Simulation summary

When orthorhombic ScV$_{3}$O$_{4}$Br$_{4}$ in Fmm2, #42 is calculated with r2SCAN+D3(BJ), the mean distance from V to its 4 nearest neighbours is 2.039 Å.